compound  system  method  remark  shortest O–Hf distance between the molecule and the surface (O in the molecule, Hf in the surface) [Å]  Q_Bader(adsorbate) [e]
amorphous HfO2 with 6.7 OH/nm²  acetone adsorbed, slab cell with a surface area of 1.19 nm²  r2SCAN+rVV10  one patch of a glass that a learned potential made  2.33  0.01